CaCu6Sb4 (P3), neutral Ca-on-Sb antisite (9-fold site), 33-atom cell, from the pure elements / r2SCAN / formation energy: -1.5 eV
monoclinic ordered YSc$_{1.5}$In$_{0.5}$N$_{3}$ (C2), neutral scandium monovacancy (V$_\text{Sc}$) (site 3 of 3), supercell size: 36 atoms, reference: pure elements / r2SCAN / formation energy: 9.7 eV
Ta6MoC7 (C2/m), neutral Ta vacancy (site 1 of 3), 42-atom cell, from the pure elements / rev-vdW-DF2 (remark: doubtful: it includes the strain energy of another functional's geometry) / formation energy: 4.0 eV
triclinic Nb$_{2}$Mg$_{2}$O$_{7}$ (P-1), neutral oxygen monovacancy (V$_\text{O}$) (site 5 of 7), supercell size: 44 atoms, reference: pure elements / optB88-vdW (remark: doubtful: it includes the strain energy of another functional's geometry) / formation energy: 5.9 eV
tetragonal Al$_{9}$NiRu$_{2}$Ti$_{4}$ (P4mm), neutral ruthenium monovacancy (V$_\text{Ru}$) (site 1 of 2), supercell size: 32 atoms, reference: pure elements / r2SCAN / formation energy: 1.8 eV
monoclinic Sn$_{2}$HfGeO$_{8}$ (Cm), neutral antisite hafnium on the tin sublattice (Hf$_\text{Sn}$) (site 1 of 2), supercell size: 36 atoms, reference: pure elements / PBEsol / formation energy: -5.3 eV
tetragonal AlRh$_{2}$Sc$_{3}$ (P4/mmm), neutral antisite rhodium on the scandium sublattice (Rh$_\text{Sc}$) (next to 4 Al, 4 Rh and 6 Sc), supercell size: 24 atoms, reference: pure elements / HSE06 (remark: doubtful: it includes the strain energy of another functional's geometry) / formation energy: 0.5 eV
trigonal ordered ZnSe$_{0.5}$Te$_{0.5}$ (P3m1), neutral tellurium monovacancy (V$_\text{Te}$) (site 3 of 4), supercell size: 48 atoms, reference: pure elements / BEEF-vdW (remark: doubtful: it includes the strain energy of another functional's geometry) / formation energy: 2.1 eV